Relaxed structures from a DFT study of interstitial H near the interface of amorphous Al2O3 on bixbyite In2O3(001)

They can include metastable forms and reference structures, such as a clean host or a free molecule. Learned potentials proposed many of the starting structures, and made any amorphous part.

A periodic cell (Al44HIn48O138, charge -1), relaxed in r2SCAN:
231
Lattice="10.1571 0 0 0 10.1571 0 0 0 26.5713" pbc="T T T"
O 6.465 3.993 0.144
O 1.977 4.534 0.27
O 3.808 9.479 0.387
In 0.064 5.032 1.018
In 2.672 7.755 0.95
In 7.399 7.966 0.99
In 7.899 2.726 1.121
In 0.214 9.879 1.088
In 5.345 0.529 1.182
In 2.708 2.785 1.229
In 5.38 5.42 1.287
O 9.324 1.289 2.128
O 1.177 6.448 2.146
O 4.195 4.037 2.231
O 3.993 6.787 2.346
O 9.009 8.702 2.433
O 1.693 9.172 2.417
O 6.213 9.193 2.367
O 3.669 1.334 2.532
O 8.758 4.188 2.465
O 6.799 6.429 2.49
O 6.517 1.775 2.597
O 1.389 3.634 2.684
In 2.642 5.254 3.303
In 7.805 0.144 3.36
In 0.422 7.787 3.617
In 4.923 2.668 3.734
In 9.979 2.706 3.673
In 5.502 7.757 3.709
In 2.666 0.161 3.973
In 7.785 5.271 4.014
O 1.344 1.71 4.832
O 6.438 3.701 4.808
O 9.092 6.834 4.811
O 3.986 8.732 4.786
O 8.739 1.298 4.884
O 3.651 4.147 4.904
O 1.71 6.368 4.873
O 6.811 9.217 4.955
O 9.193 4.058 5.247
O 6.317 6.443 5.246
O 1.229 9.12 5.199
O 4.099 1.343 5.278
In 0.146 0.505 6.213
In 2.681 2.712 6.207
In 7.768 2.718 6.215
In 5.209 4.9 6.223
In 0.151 5.598 6.204
In 2.648 7.786 6.204
In 7.748 7.789 6.233
In 5.221 9.975 6.221
O 6.331 1.378 7.19
O 1.257 4.056 7.198
O 4.088 6.444 7.193
O 9.19 9.131 7.198
O 1.712 1.29 7.582
O 9.105 1.742 7.643
O 6.786 4.135 7.556
O 8.727 6.365 7.56
O 3.627 9.207 7.552
O 4.013 3.666 7.674
O 1.329 6.823 7.651
O 6.403 8.76 7.671
In 7.752 0.177 8.401
In 2.674 5.246 8.421
In 4.849 7.793 8.75
In 0.494 2.709 8.751
In 5.563 2.707 8.768
In 9.943 7.789 8.762
In 2.667 0.168 9.101
In 7.76 5.249 9.087
O 6.404 6.821 9.84
O 6.784 1.282 9.947
O 4.009 1.733 9.926
O 9.109 3.666 9.864
O 1.32 8.76 9.892
O 8.713 9.219 9.945
O 1.708 4.13 9.979
O 3.622 6.381 9.963
O 6.361 4.063 10.303
O 9.184 6.438 10.334
O 4.076 9.152 10.324
O 1.24 1.365 10.357
In 5.187 0.532 11.32
In 2.671 2.68 11.337
In 7.777 2.71 11.272
In 0.13 4.877 11.293
In 5.239 5.605 11.273
In 2.673 7.819 11.296
In 7.717 7.794 11.274
In 0.111 9.995 11.304
O 4.132 4.03 12.161
O 6.272 9.131 12.232
O 1.225 6.426 12.331
O 9.168 1.368 12.373
O 6.415 1.813 12.635
O 8.743 4.116 12.632
O 6.792 6.365 12.604
O 9.086 8.765 12.646
O 1.347 3.645 12.745
O 4.019 6.871 12.68
O 1.673 9.185 12.661
O 3.614 1.299 12.839
In 7.663 0.126 13.428
In 2.724 5.265 13.369
In 0.393 7.732 13.796
In 4.913 2.731 13.853
In 9.982 2.723 13.911
In 5.508 7.738 13.926
In 7.858 5.304 14.143
In 2.559 0.057 14.278
O 3.802 4.234 14.8
O 8.908 6.976 14.865
O 6.973 8.953 14.883
O 4.151 9.025 14.994
O 1.056 1.406 15.07
O 6.707 3.561 15.079
O 8.674 1.118 15.194
O 5.793 1.225 15.193
O 6.087 6.131 15.246
O 2.126 6.284 15.226
O 9.331 4.16 15.322
O 1.102 8.898 15.437
Al 7.242 1.989 15.776
Al 8 8.069 15.946
Al 4.774 0.118 16.083
Al 10.133 0.168 16.085
O 3.338 1.149 16.251
Al 6.029 4.73 16.259
Al 3.05 4.918 16.27
O 1.592 3.862 16.397
Al 1.912 2.082 16.716
Al 0.047 4.767 16.708
Al 1.677 7.299 16.654
O 9.136 9.056 16.916
O 4.627 4.075 17.107
O 0.114 6.498 17.183
O 7.069 7.584 17.346
O 7.47 4.861 17.378
O 0.627 1.07 17.52
O 7.296 2.043 17.538
O 2.855 6.115 17.614
O 5.581 9.871 17.568
O 1.47 8.494 18.01
O 9.76 3.92 18.294
O 2.447 2.766 18.445
Al 8 3.448 18.4
Al 7.604 6.304 18.393
Al 9.873 8.127 18.354
Al 4.17 3.179 18.549
Al 5.856 8.27 18.568
Al 6.51 0.789 18.705
O 4.143 7.98 18.96
Al 0.761 0.696 19.263
Al 1.094 3.583 19.333
Al 2.607 8.707 19.344
O 5.005 1.784 19.35
Al 3.335 6.192 19.387
O 6.212 6.572 19.376
O 8.912 6.944 19.436
O 4.281 4.543 19.644
O 6.822 9.382 19.587
O 9.745 9.525 19.59
O 2.461 0.261 19.743
O 6.926 3.888 19.695
O 7.716 1.426 20.009
O 0.308 2.188 20.15
O 1.864 4.899 20.194
O 2.108 7.322 20.289
Al 5.956 5.305 20.583
Al 8.243 9.82 20.65
Al 3.945 0.999 20.762
Al 6.513 2.553 20.903
O 4.304 6.252 21.192
Al 8.585 6.779 21.249
Al 3.727 4.223 21.414
O 3.119 2.47 21.487
Al 9.298 2.258 21.567
Al 1.675 6.156 21.629
O 5.552 1.218 21.713
O 7.339 5.654 21.694
O 3.748 9.493 21.747
O 5.474 3.929 21.767
O 7.911 8.363 21.788
O 9.203 0.524 21.983
O 10.066 6.109 21.988
O 7.786 2.937 22.082
Al 4.011 7.713 22.18
O 0.174 3.387 22.488
O 2.507 4.668 22.636
Al 1.853 2.853 22.807
O 2.42 7.343 22.841
O 1.519 0.968 22.924
Al 6.964 4.22 23.076
Al 2.958 10.143 23.193
Al 6.954 8.319 23.345
Al 0.022 0.079 23.392
Al 9.972 4.948 23.393
Al 5.754 1.189 23.464
O 5.242 7.754 23.455
O 0.144 8.571 23.932
O 6.95 10.055 23.936
O 4.133 0.915 24.108
O 6.183 2.737 24.14
O 6.152 5.409 24.097
O 8.445 4.685 24.158
O 0.884 5.84 24.53
O 7.963 7.428 24.454
Al 1.781 7.684 24.534
O 1.681 3.151 24.584
O 2.528 9.336 24.644
O 9.494 1.123 24.705
Al 4.83 6.282 24.859
O 4.122 4.518 25.224
Al 2.353 4.866 25.152
Al 7.49 5.833 25.242
Al 7.947 0.363 25.372
O 3.158 6.755 25.398
Al 9.489 7.801 25.41
Al 0.47 2.268 25.547
Al 5.293 3.232 25.579
Al 3.225 0.462 25.75
O 5.974 6.596 26.246
O 0.952 7.983 26.281
O 8.851 9.277 26.27
O 4.231 1.979 26.426
H 6.422 9.026 26.436
O 1.588 1.182 26.507
O 6.998 1.266 26.484
O 9.618 3.257 26.548
O 8.771 6.398 26.534

A periodic cell (Al44HIn48O138, charge -1), relaxed in r2SCAN:
231
Lattice="10.1571 0 0 0 10.1571 0 0 0 26.5713" pbc="T T T"
O 9.611 3.241 -0.002
O 6.512 4.015 0.187
O 1.934 4.52 0.304
O 3.881 9.502 0.371
In 2.676 7.798 0.942
In 7.893 2.71 1.138
In 0.062 4.995 1.075
In 7.559 7.769 1.118
In 0.211 9.857 1.062
In 5.299 0.596 1.25
In 2.716 2.796 1.235
In 5.292 5.454 1.176
O 9.322 1.256 2.111
O 6.297 9.114 2.146
O 4.198 4.054 2.236
O 1.181 6.448 2.151
O 3.988 6.807 2.341
O 1.709 9.189 2.424
O 8.756 4.154 2.497
O 6.76 6.339 2.509
O 9.055 8.669 2.466
O 3.667 1.352 2.559
O 6.51 1.748 2.646
O 1.388 3.627 2.709
In 7.824 0.123 3.325
In 2.65 5.258 3.305
In 0.466 7.776 3.642
In 9.98 2.688 3.69
In 5.504 7.757 3.654
In 4.912 2.697 3.759
In 2.66 0.164 3.991
In 7.772 5.241 4.043
O 1.342 1.704 4.847
O 6.437 3.69 4.833
O 9.095 6.819 4.803
O 3.998 8.731 4.762
O 8.738 1.275 4.877
O 3.65 4.152 4.917
O 1.721 6.363 4.884
O 6.784 9.195 4.86
O 6.307 6.447 5.24
O 1.241 9.115 5.216
O 4.094 1.346 5.286
O 9.193 4.041 5.266
In 0.146 0.499 6.226
In 2.679 2.713 6.224
In 7.769 2.701 6.228
In 5.212 4.906 6.24
In 0.148 5.594 6.215
In 2.663 7.782 6.212
In 7.744 7.784 6.207
In 5.222 9.969 6.203
O 6.33 1.366 7.184
O 1.256 4.054 7.206
O 4.089 6.445 7.201
O 9.174 9.123 7.181
O 3.632 9.21 7.545
O 1.71 1.288 7.588
O 9.106 1.731 7.648
O 6.788 4.128 7.562
O 8.72 6.365 7.554
O 6.401 8.755 7.629
O 4.014 3.669 7.681
O 1.327 6.822 7.651
In 7.744 0.169 8.405
In 2.671 5.248 8.434
In 0.491 2.706 8.763
In 5.561 2.705 8.776
In 4.853 7.798 8.752
In 9.938 7.787 8.761
In 2.668 0.168 9.107
In 7.758 5.251 9.091
O 6.405 6.83 9.837
O 6.78 1.282 9.945
O 4.005 1.734 9.929
O 9.104 3.665 9.866
O 1.318 8.762 9.886
O 8.711 9.216 9.94
O 1.703 4.129 9.983
O 3.622 6.387 9.964
O 6.358 4.067 10.305
O 9.18 6.438 10.331
O 4.079 9.155 10.319
O 1.239 1.364 10.361
In 5.181 0.535 11.332
In 2.668 2.681 11.347
In 7.772 2.712 11.28
In 0.124 4.878 11.3
In 5.238 5.61 11.28
In 2.67 7.824 11.3
In 7.717 7.796 11.284
In 0.111 9.995 11.314
O 4.127 4.035 12.162
O 6.273 9.136 12.235
O 1.22 6.431 12.324
O 9.163 1.37 12.376
O 6.409 1.818 12.637
O 8.733 4.122 12.635
O 6.79 6.369 12.605
O 9.089 8.764 12.649
O 1.339 3.649 12.746
O 4.018 6.877 12.68
O 1.675 9.188 12.66
O 3.611 1.303 12.841
In 7.662 0.13 13.439
In 2.716 5.273 13.369
In 0.396 7.726 13.812
In 4.909 2.734 13.866
In 9.973 2.732 13.921
In 5.503 7.743 13.939
In 7.85 5.312 14.155
In 2.552 0.063 14.287
O 3.791 4.242 14.797
O 8.899 6.985 14.875
O 6.972 8.956 14.889
O 4.148 9.03 15.002
O 1.048 1.417 15.07
O 6.702 3.565 15.089
O 8.666 1.127 15.202
O 5.79 1.227 15.197
O 6.073 6.129 15.245
O 2.101 6.301 15.21
O 9.327 4.18 15.322
O 1.094 8.917 15.431
Al 7.234 1.994 15.792
Al 7.997 8.081 15.963
Al 4.769 0.124 16.095
Al 10.129 0.175 16.097
O 3.33 1.157 16.236
Al 6.019 4.735 16.271
Al 3.045 4.92 16.27
O 1.584 3.873 16.396
Al 1.907 2.092 16.715
Al 0.043 4.786 16.711
Al 1.689 7.316 16.661
O 9.137 9.061 16.93
O 4.617 4.064 17.106
O 0.125 6.515 17.192
O 7.455 4.878 17.391
O 7.047 7.598 17.352
O 0.62 1.088 17.522
O 7.289 2.06 17.553
O 2.864 6.13 17.589
O 5.575 9.896 17.584
O 1.486 8.531 17.999
O 9.747 3.929 18.285
O 2.443 2.763 18.436
Al 7.989 3.468 18.415
Al 7.591 6.326 18.403
Al 9.898 8.133 18.371
Al 4.164 3.176 18.561
Al 5.842 8.29 18.591
Al 6.507 0.81 18.725
O 4.128 7.988 18.941
Al 0.771 0.716 19.266
Al 1.085 3.591 19.313
O 5.016 1.799 19.382
Al 3.301 6.208 19.377
O 6.213 6.6 19.402
O 8.907 6.952 19.442
Al 2.613 8.727 19.373
O 4.277 4.546 19.639
O 6.836 9.405 19.592
O 9.757 9.545 19.597
O 6.926 3.916 19.718
O 2.461 0.285 19.751
O 7.727 1.458 20.034
O 1.847 4.922 20.134
O 0.302 2.208 20.154
O 2.026 7.325 20.225
Al 5.925 5.324 20.589
Al 8.262 9.843 20.649
Al 3.945 0.978 20.811
Al 6.488 2.579 20.921
O 4.237 6.264 21.147
Al 8.566 6.784 21.253
Al 3.694 4.256 21.41
O 3.122 2.483 21.506
Al 9.267 2.279 21.556
Al 1.631 6.201 21.584
O 5.561 1.236 21.742
O 7.289 5.698 21.734
O 5.447 3.964 21.791
O 7.964 8.394 21.785
O 3.75 9.479 21.752
O 9.204 0.554 22.007
O 10.039 6.098 21.99
O 7.765 2.969 22.099
Al 4.028 7.513 22.414
O 0.145 3.352 22.535
O 2.391 4.681 22.561
Al 1.844 2.862 22.804
O 2.282 7.471 22.798
O 1.539 0.978 22.971
Al 6.966 4.261 23.091
Al 2.965 10.094 23.191
Al 7.036 8.391 23.339
Al 0.034 0.119 23.405
Al 10.022 4.952 23.405
Al 5.75 1.2 23.486
H 3.962 6.07 23.463
O 5.355 7.93 23.505
O 0.109 8.626 23.988
O 7.002 10.112 23.967
O 4.135 0.895 24.124
O 6.168 2.749 24.175
O 8.484 4.704 24.164
O 6.175 5.373 24.22
O 7.993 7.418 24.433
Al 1.746 7.714 24.534
O 1.72 3.212 24.597
O 0.903 5.899 24.571
O 2.522 9.34 24.679
O 9.538 1.109 24.79
Al 4.815 6.359 24.797
Al 2.383 4.946 25.232
Al 7.532 5.847 25.243
Al 7.969 0.425 25.385
Al 9.451 7.838 25.418
O 4.161 4.617 25.517
Al 0.52 2.307 25.57
Al 5.324 3.28 25.619
O 3.103 6.84 25.556
Al 3.257 0.48 25.74
O 6.051 6.775 26.275
O 8.6 9.2 26.325
O 4.249 2.01 26.442
O 0.854 8.127 26.363
O 1.622 1.205 26.527
O 6.96 1.209 26.531
O 8.809 6.376 26.548

A periodic cell (Al44HIn48O138, net moment 1 μB), relaxed in r2SCAN:
231
Lattice="10.1571 0 0 0 10.1571 0 0 0 26.5713" pbc="T T T"
O 6.482 4.033 0.138
O 1.958 4.534 0.277
O 3.876 9.487 0.361
In 2.673 7.78 0.957
In 7.872 2.703 1.125
In 0.08 4.973 1.09
In 7.599 7.765 1.144
In 0.209 9.842 1.069
In 2.701 2.803 1.244
In 5.288 0.585 1.26
In 5.345 5.443 1.265
O 9.312 1.252 2.099
O 1.194 6.45 2.149
O 6.307 9.107 2.141
O 4.196 4.047 2.24
O 4.003 6.804 2.341
O 1.715 9.181 2.419
O 8.735 4.145 2.489
O 6.791 6.35 2.531
O 9.07 8.669 2.473
O 3.657 1.351 2.555
O 6.501 1.751 2.635
O 1.364 3.647 2.688
In 7.823 0.13 3.331
In 2.652 5.258 3.324
In 9.971 2.684 3.69
In 0.476 7.774 3.659
In 5.515 7.771 3.676
In 4.911 2.689 3.774
In 2.658 0.165 3.999
In 7.786 5.235 4.069
O 1.343 1.713 4.841
O 6.438 3.689 4.837
O 9.101 6.821 4.81
O 3.998 8.734 4.765
O 8.737 1.279 4.876
O 3.65 4.15 4.917
O 1.725 6.367 4.89
O 6.786 9.2 4.862
O 6.312 6.448 5.245
O 1.244 9.12 5.218
O 4.092 1.344 5.287
O 9.202 4.041 5.268
In 0.148 0.504 6.233
In 2.679 2.715 6.236
In 7.771 2.704 6.24
In 0.152 5.596 6.231
In 2.666 7.787 6.226
In 7.749 7.788 6.22
In 5.222 9.974 6.217
In 5.214 4.909 6.251
O 6.331 1.37 7.19
O 1.26 4.057 7.215
O 4.092 6.449 7.207
O 9.178 9.127 7.186
O 1.712 1.289 7.592
O 6.792 4.133 7.568
O 8.724 6.368 7.561
O 6.404 8.758 7.633
O 3.635 9.215 7.553
O 9.11 1.735 7.651
O 4.018 3.671 7.683
O 1.331 6.827 7.658
In 7.747 0.173 8.413
In 2.676 5.251 8.445
In 0.494 2.71 8.774
In 5.564 2.711 8.787
In 4.857 7.802 8.762
In 9.942 7.792 8.772
In 2.671 0.173 9.116
In 7.763 5.254 9.102
O 6.409 6.834 9.845
O 4.008 1.74 9.938
O 9.108 3.67 9.876
O 1.321 8.766 9.898
O 8.715 9.221 9.946
O 6.784 1.287 9.953
O 1.708 4.134 9.993
O 3.627 6.391 9.973
O 6.361 4.072 10.314
O 9.186 6.443 10.341
O 4.082 9.159 10.327
O 1.243 1.37 10.367
In 5.185 0.54 11.339
In 7.777 2.718 11.29
In 0.131 4.885 11.311
In 5.242 5.615 11.29
In 2.674 7.828 11.31
In 7.719 7.801 11.29
In 0.112 10.003 11.317
In 2.672 2.687 11.357
O 4.132 4.04 12.177
O 6.274 9.14 12.244
O 1.226 6.436 12.345
O 9.169 1.377 12.387
O 6.414 1.822 12.648
O 8.743 4.126 12.648
O 6.793 6.374 12.616
O 4.02 6.883 12.693
O 9.087 8.774 12.654
O 1.674 9.195 12.673
O 1.348 3.655 12.761
O 3.615 1.308 12.855
In 7.665 0.137 13.443
In 2.725 5.277 13.386
In 0.393 7.743 13.809
In 4.915 2.744 13.87
In 9.982 2.735 13.93
In 5.507 7.753 13.942
In 7.861 5.317 14.16
In 2.558 0.067 14.294
O 3.807 4.253 14.819
O 8.91 6.99 14.882
O 6.972 8.968 14.899
O 4.15 9.041 15.017
O 1.059 1.417 15.089
O 6.709 3.576 15.097
O 8.675 1.133 15.213
O 5.793 1.242 15.216
O 2.124 6.295 15.247
O 9.331 4.173 15.346
O 6.093 6.151 15.264
O 1.098 8.909 15.455
Al 7.244 2.005 15.798
Al 7.999 8.082 15.96
Al 4.772 0.137 16.103
Al 10.131 0.183 16.103
O 3.338 1.167 16.281
Al 6.023 4.746 16.269
Al 3.048 4.936 16.288
O 1.593 3.876 16.422
Al 1.911 2.098 16.734
Al 0.05 4.785 16.728
Al 1.67 7.319 16.667
O 9.132 9.072 16.938
O 4.625 4.094 17.127
O 0.109 6.518 17.207
O 7.462 4.878 17.4
O 7.064 7.602 17.365
O 0.622 1.09 17.539
O 7.299 2.061 17.565
O 2.846 6.128 17.639
O 5.576 9.891 17.596
O 1.466 8.514 18.028
O 9.763 3.948 18.326
Al 8 3.474 18.418
Al 7.597 6.321 18.41
Al 9.87 8.139 18.37
O 2.445 2.785 18.477
Al 4.168 3.2 18.567
Al 5.848 8.286 18.572
Al 6.507 0.812 18.726
O 4.138 7.995 18.983
Al 0.759 0.717 19.277
O 5.009 1.812 19.388
Al 1.095 3.602 19.364
Al 3.341 6.214 19.402
O 6.205 6.586 19.399
Al 2.599 8.725 19.36
O 8.903 6.957 19.46
O 6.823 9.39 19.61
O 9.746 9.542 19.617
O 6.936 3.905 19.73
O 4.29 4.564 19.663
O 2.458 0.281 19.762
O 7.71 1.433 20.046
O 0.301 2.203 20.177
O 1.886 4.893 20.262
O 2.101 7.336 20.305
Al 5.945 5.311 20.598
Al 8.252 9.843 20.669
Al 3.924 1.027 20.788
Al 6.494 2.564 20.925
O 4.274 6.248 21.233
H 5.743 8.404 21.155
Al 8.582 6.785 21.265
Al 3.698 4.262 21.436
O 3.102 2.495 21.524
Al 9.278 2.281 21.58
O 5.537 1.227 21.744
O 7.312 5.688 21.738
Al 1.681 6.188 21.659
O 5.457 3.947 21.798
O 7.932 8.38 21.817
O 3.703 9.532 21.786
O 9.181 0.55 22.025
O 10.067 6.129 22.014
O 7.766 2.953 22.111
Al 4.035 7.747 22.191
O 0.158 3.407 22.513
O 2.501 4.691 22.712
Al 1.836 2.878 22.832
O 2.431 7.375 22.871
O 1.49 0.999 22.968
Al 6.942 4.242 23.093
Al 2.927 0.017 23.225
Al 0.007 0.092 23.414
Al 9.966 4.969 23.414
Al 6.943 8.299 23.352
Al 5.734 1.195 23.489
O 5.216 7.748 23.544
O 0.119 8.585 23.96
O 6.907 10.03 23.985
O 4.113 0.936 24.139
O 6.172 2.739 24.175
O 8.439 4.68 24.175
O 6.128 5.398 24.179
O 7.957 7.382 24.442
Al 1.769 7.721 24.544
O 1.66 3.172 24.614
O 0.859 5.897 24.571
O 2.494 9.372 24.68
O 9.493 1.07 24.794
Al 4.836 6.374 24.901
Al 2.333 4.891 25.163
O 4.115 4.6 25.32
Al 7.496 5.804 25.269
Al 7.927 0.362 25.384
Al 9.458 7.78 25.399
O 3.137 6.823 25.465
Al 0.472 2.268 25.584
Al 5.275 3.284 25.586
Al 3.235 0.49 25.767
O 6.03 6.743 26.3
O 0.88 8.089 26.337
O 8.613 9.156 26.312
O 4.226 2.024 26.446
O 1.597 1.19 26.54
O 6.945 1.181 26.528
O 9.591 3.24 26.568
O 8.797 6.349 26.55

A periodic cell (Al44HIn48O138, net moment 1 μB), relaxed in r2SCAN:
231
Lattice="10.1571 0 0 0 10.1571 0 0 0 26.5713" pbc="T T T"
O 1.529 1.095 0.005
O 6.451 4.024 0.128
O 1.903 4.407 0.088
O 3.836 9.459 0.242
In 0.099 4.918 1.044
In 7.821 2.698 1.139
In 2.564 7.79 1.082
In 0.148 9.873 1.127
In 5.244 0.559 1.222
In 2.681 2.797 1.232
In 7.593 7.736 1.161
In 5.319 5.447 1.255
O 9.255 1.266 2.112
O 1.166 6.429 2.133
O 6.272 9.092 2.11
O 4.162 4.041 2.216
O 3.977 6.801 2.321
O 1.663 9.19 2.43
O 3.629 1.323 2.509
O 8.72 4.151 2.46
O 6.764 6.337 2.521
O 9.045 8.662 2.474
O 6.451 1.739 2.605
O 1.329 3.662 2.629
In 7.773 0.138 3.346
In 2.633 5.244 3.346
In 9.949 2.697 3.692
In 0.435 7.758 3.691
In 5.494 7.768 3.684
In 4.891 2.684 3.762
In 2.642 0.175 4.017
In 7.769 5.226 4.063
O 1.329 1.73 4.822
O 6.422 3.682 4.823
O 9.07 6.812 4.813
O 3.968 8.734 4.751
O 8.716 1.281 4.872
O 3.635 4.142 4.905
O 1.698 6.367 4.883
O 6.757 9.195 4.855
O 6.296 6.445 5.235
O 1.223 9.124 5.211
O 4.076 1.347 5.267
O 9.19 4.041 5.257
In 0.129 0.51 6.232
In 2.667 2.716 6.242
In 7.755 2.706 6.242
In 0.132 5.589 6.246
In 2.651 7.79 6.231
In 7.729 7.785 6.228
In 5.206 9.981 6.221
In 5.204 4.91 6.251
O 6.314 1.375 7.189
O 1.252 4.058 7.22
O 4.083 6.453 7.204
O 9.165 9.128 7.183
O 3.626 9.221 7.548
O 1.701 1.289 7.583
O 6.786 4.141 7.566
O 8.717 6.372 7.565
O 6.394 8.764 7.631
O 9.099 1.743 7.651
O 4.01 3.675 7.679
O 1.324 6.827 7.658
In 7.739 0.177 8.411
In 2.673 5.257 8.448
In 0.487 2.713 8.774
In 5.562 2.721 8.787
In 4.854 7.805 8.76
In 9.941 7.802 8.771
In 2.671 0.182 9.112
In 7.762 5.261 9.104
O 6.413 6.844 9.849
O 4.009 1.752 9.943
O 9.115 3.686 9.882
O 1.323 8.774 9.899
O 8.715 9.233 9.95
O 6.79 1.299 9.95
O 1.711 4.143 10.003
O 3.631 6.394 9.98
O 6.366 4.08 10.322
O 9.192 6.454 10.347
O 4.085 9.168 10.325
O 1.248 1.383 10.367
In 5.197 0.547 11.323
In 7.794 2.73 11.282
In 0.146 4.904 11.312
In 5.253 5.63 11.29
In 2.68 7.837 11.304
In 7.725 7.809 11.286
In 0.115 10.014 11.306
In 2.676 2.7 11.355
O 4.14 4.057 12.187
O 6.279 9.151 12.244
O 9.19 1.393 12.391
O 1.242 6.447 12.359
O 6.432 1.833 12.632
O 6.809 6.383 12.627
O 8.774 4.135 12.663
O 4.03 6.903 12.701
O 9.092 8.785 12.659
O 1.68 9.212 12.67
O 1.383 3.673 12.79
O 3.629 1.334 12.864
In 7.678 0.156 13.425
In 2.749 5.295 13.401
In 4.944 2.781 13.833
In 0.405 7.764 13.799
In 10.006 2.75 13.931
In 5.519 7.774 13.932
In 7.902 5.336 14.164
In 2.564 0.091 14.273
O 3.941 4.358 14.844
O 8.95 6.995 14.911
O 6.981 8.993 14.887
O 4.161 9.087 15.022
O 1.089 1.441 15.112
O 6.751 3.605 15.065
O 8.701 1.139 15.207
O 5.82 1.299 15.187
O 6.152 6.204 15.287
O 2.137 6.3 15.261
O 9.378 4.175 15.385
O 1.124 8.925 15.451
Al 7.283 2.038 15.775
Al 7.996 8.091 15.934
Al 4.787 0.212 16.064
Al 10.147 0.194 16.099
Al 6.002 4.747 16.214
O 3.37 1.226 16.331
Al 3.113 4.987 16.302
O 1.667 3.917 16.457
Al 1.73 7.366 16.651
Al 1.92 2.122 16.758
Al 0.11 4.801 16.754
O 9.136 9.069 16.921
O 4.657 4.094 17.163
O 0.2 6.527 17.255
O 7.463 4.886 17.367
O 7.056 7.643 17.357
O 0.623 1.1 17.547
O 7.361 2.099 17.546
O 5.664 9.995 17.517
O 3.059 6.251 17.606
O 1.454 8.56 18.001
Al 9.855 8.107 18.325
Al 8.033 3.518 18.4
O 9.805 3.979 18.374
Al 7.463 6.31 18.378
O 2.431 2.795 18.526
Al 5.884 8.447 18.457
Al 4.156 3.201 18.579
Al 6.569 0.872 18.691
O 4.215 8.211 18.947
O 5.95 6.474 19.236
Al 0.754 0.681 19.271
Al 3.845 6.396 19.288
Al 2.602 8.732 19.295
O 5.04 1.815 19.374
O 8.778 6.943 19.421
Al 1.099 3.569 19.46
O 6.84 9.426 19.565
O 9.748 9.49 19.624
O 6.934 3.907 19.709
O 4.22 4.552 19.704
O 2.455 0.256 19.763
O 7.737 1.448 20.037
O 2.233 7.248 20.146
O 0.287 2.147 20.191
O 1.828 4.701 20.614
Al 5.918 5.254 20.603
Al 8.232 9.835 20.647
Al 3.966 0.965 20.732
Al 6.494 2.547 20.905
O 4.401 6.315 21.199
Al 8.523 6.796 21.226
O 3.103 2.374 21.463
Al 3.63 4.159 21.458
Al 1.598 6.287 21.456
Al 9.274 2.243 21.58
O 5.562 1.185 21.724
O 7.284 5.681 21.692
O 5.445 3.905 21.778
O 7.864 8.372 21.781
O 3.764 9.447 21.752
O 10.035 6.168 21.947
O 9.124 0.514 22.028
O 7.772 2.944 22.097
Al 4.032 7.7 22.197
O 0.192 3.365 22.516
O 1.452 0.869 22.811
Al 1.853 2.708 22.798
O 2.411 7.265 22.796
O 2.768 4.344 23.017
Al 6.949 4.207 23.073
Al 2.923 10.133 23.137
Al 9.992 4.957 23.331
Al 6.951 8.305 23.34
Al 10.142 0.019 23.376
Al 5.709 1.183 23.474
O 5.245 7.717 23.503
O 0.088 8.501 23.909
O 6.875 10.015 23.989
O 4.071 0.908 24.079
O 8.477 4.694 24.118
O 6.131 2.734 24.158
O 6.17 5.348 24.167
O 1.021 5.769 24.448
O 7.95 7.385 24.432
Al 1.707 7.661 24.481
O 1.66 2.836 24.597
O 2.429 9.353 24.584
O 9.47 0.989 24.759
Al 2.341 4.517 24.907
Al 4.935 6.341 24.877
Al 7.542 5.787 25.252
Al 7.9 0.337 25.385
O 4.104 4.719 25.368
Al 9.436 7.786 25.415
O 3.409 7.199 25.459
Al 0.402 2.161 25.615
Al 5.249 3.316 25.569
H 3.726 8.131 25.581
Al 3.153 0.517 25.707
O 0.922 7.951 26.233
O 6.085 6.723 26.276
O 8.629 9.15 26.324
O 4.163 2.04 26.371
O 6.91 1.163 26.511
O 9.52 3.188 26.527
O 8.823 6.329 26.516
